Calculated properties

Crystal; Space group; Theory; E_f [eV per atom]
intermetallic Mg₂Au₃Ag₃Hg; Cm; PBEsol; -0.3
Sc4SbS4; C2/m; r²SCAN; -1.9